compound  case  theory  remark  energy of formation of a Ru self-interstitial [eV]
Ru self-diffusion along the coincidence interface of Ru(0001) with bcc Ta(110)  commensurate 6:5 supercell, rotated 19.5°, with Ta strained 0.2%/-1.8%  DFT (r2SCAN)  this method missed its lab check; an idealized interface; may depend on the cell's width  2.69